Computed values

crystal  symmetry  system  theory  remark  result
ZnSe  R3m  (11-20) surface plane, ZnSe-terminated, with ZnSe beneath  r2SCAN meta-GGA  -  shift of the outer Zn atoms toward the vacuum, relative to the slab midplane -0.49 Å; shift of the outer Se atoms toward the vacuum, relative to the slab midplane 0.15 Å
NdRh2P2  P4/nmm  -  r2SCAN meta-GGA  4f levels left out  computed band gap 0.00 eV